Simulation summary

- HfNbC in Cm, #8: GGA-PBEsol formation energy -0.60 eV atom⁻¹
- Sc2NS in P63/mmc, #194: HSE06 (remark: doubtful: it includes the strain energy of another functional's geometry) formation energy -2.04 eV atom⁻¹